First-principles data

formula; space group; system; theory; remark; result
gas-phase dissociative electron attachment e⁻ + AlH2(NEtMe) → AlH2⁻ + NEtMe; -; -; r2SCAN-D4//ωB97X-D3(BJ); not checked against measurements; thermochemical threshold at 0 K 2.80 eV
gas-phase dissociative ionization e⁻ + ZrCpF3 → ZrCpF2⁺ + F + 2 e⁻; -; -; r2SCAN-D4//ωB97X-D3(BJ); not checked against measurements; thermochemical threshold at 0 K 13.24 eV
the gas-phase ion-pair formation e⁻ + CFClBrI → CClBrI⁺ + F⁻ + e⁻; -; -; PBE0-D3(BJ)//ωB97X-D3(BJ); not checked against measurements; thermochemical threshold at 0 K 8.77 eV
the reaction CH2CH2OH* → CH2CHOH* + H* on W(110); -; -; rev-vdW-DF2; not checked against measurements; ΔE_rxn (species adsorbed separately) -0.60 eV
c-silicon; -; substitutional Ni dopant (Ni_Si), charge -2, spin 1, about C3v symmetry, nucleus: Si with 4 Si at 2.35 to 2.36 Å, 6.02 Å from the atom with the most spin, mean of 3 alike; DFT-HSE06; the isotropic part lacks core polarization; "isotropic part of the ²⁹Si hyperfine tensor -4.24 MHz; axial component b of the ²⁹Si hyperfine tensor (A∥ = a + 2b) -0.52 MHz"
c-indium oxide; -; N-on-O substitution (N_O), spin-1/2 center with charge 0 and roughly C1 symmetry; PBEsol on HSE06 geometries; -; "combined contribution of all indium atoms to the net spin magnetisation 0.01 electrons; combined contribution of all nitrogen atoms to the net spin magnetisation 0.72 electrons; combined contribution of all oxygen atoms to the net spin magnetisation 0.27 electrons"
gas-phase dissociation PH2(SiMe3) → PH(SiMe3) + H; -; -; CCSD(T)//ωB97X-D3(BJ); not checked against measurements; bond strength (BDE, 0 K) 3.47 eV
beta-silicon nitride; -; C–Ge complex (C_N–Ge_Si), charge +1, on the N site with 3 Si at 1.73 Å, atom: C with 1 N at 1.69 Å, 2 Si at 1.89 to 1.90 Å and 1 Ge at 1.95 Å, part of the defect; PBEsol ΔSCF on r2SCAN geometries; such values missed their lab check; C 1s core-level shift with respect to C_Si in the 0 charge state -4.07 eV
cubic iron (Fe); No. 229; 71° mixed 1/2⟨111⟩ dislocation, Burgers vector b = 1/2⟨111⟩, line direction ξ = ⟨111⟩, glide on (110), dipole supercell, d_core–core = 21 Å; RPBE; not checked against measurements; "minimum relative change in atomic Voronoi volume at the dislocation core, relative to bulk -4.4 %; max. ΔV/V_bulk of the atomic Voronoi cells at the core 13.8 %; 25%-to-75% width of the edge component of the disregistry 5.3 Å"
AlCl⁻ + O dissociation channel of isolated AlOCl⁻; -; -; ωB97M-V//ωB97X-D3(BJ); not checked against measurements; 0 K dissociation energy 5.78 eV
bare Mo(110); -; "tricarbonyl(cycloheptatriene)molybdenum adsorbed on a full inhibitor layer of butanethiol (bound by BuSH → C4H9S* + ½ H2; 5.9 per nm²), less one molecule per cell,, 1.54 nm² cell"; r2SCAN+rVV10; -; "nearest-neighbor distance from the molecule's O to inhibitor H 2.50 Å; Mo height of the precursor above the pristine layer's top heavy atom 2.6 Å; net Bader charge on the adsorbed molecule -0.19 e"
MoOCl4 adsorbed on amorphous SiO2 with 4.1 OH per nm²; -; coverage 0.69 per nm², intact; r2SCAN+rVV10; "one small patch, and a learned potential made the glass; the surface is metastable, as it has a lower form"; "surface distortion energy 0.12 eV; adsorbate contribution to the deformation energy 0.23 eV; interaction term of the adsorption energy, with adsorbate and surface in their deformed geometries -1.31 eV; nonlocal dispersion contribution to the adsorption energy -0.31 eV; change in vibrational zero-point energy (ZPE) due to adsorption 0.02 eV; highest harmonic vibrational frequency of the adsorbate 1047 cm⁻¹"